Computed values

Tl4Si2Te5Se (C2, monoclinic) was studied in AMSET without the carriers' screening of phonons (r2SCAN's bands fitted to HSE06's, with spin-orbit coupling), where its AMSET electron drift mobility at T = 600 K equals 20 cm2/V·s, its AMSET-calculated power factor (PF) at 600 K, maximised over electron concentration equals 8.2 μW/(cm K²), its Seebeck coefficient calculated with AMSET at 600 K and an electron concentration of 10¹⁹ cm⁻³ equals -357 uV/K, its maximum figure of merit zT under electron doping at 600 K using an assumed lattice thermal conductivity equals 0.39, its second-best-axis μn at 600 K computed with AMSET equals 21 cm2/V·s and its polar optical phonon scattering rate of electrons in the pure crystal at 600 K equals 184.8 per ps.